Simulation summary

When interstitial Ag in amorphous Si3N4 (mean over sites) is calculated with hybrid DFT (HSE06) (remark: this method missed its lab check in oxides; a learned potential made the glass; only 3 of 6 sites gave a value), the vertical level above valence band (charge +2 to +1) is 0.78 eV, the vertical level below conduction band (charge +2 to +1) is 3.49 eV, the vertical level above valence band (charge -1 to 0) is 1.56 eV and the vertical level below conduction band (charge -1 to 0) is 2.81 eV.
We ran hybrid DFT (HSE06) on a gadolinium-for-indium substitution in melt-quenched amorphous InO (atomic ratio In:O = 40:60) (mean of the individual site values) (remark: this method missed its lab check; a learned potential made the glass) and found that its vertical level above valence band (charge +1 to 0) is 2.28 eV and its vertical level below conduction band (charge +1 to 0) is -0.12 eV.